Computed values

* amorphous Hf2Si2O5N2, reaction Hf-N + HCl → Hf-Cl + H-N of one molecule with one Hf-N bond, at one 2.01 Å bond picked for a low transition state, with the attacked Hf bonded to 3 O and 2 N, and the leaving N to 4 Hf at angles of 96°, 103° and 151° to the bond, before the molecule comes: r2SCAN+rVV10 (remark: a learned potential made the glass) Bader atomic charge Q of the attacked hafnium centre 2.42 e, Bader charge on the leaving N atom -1.72 e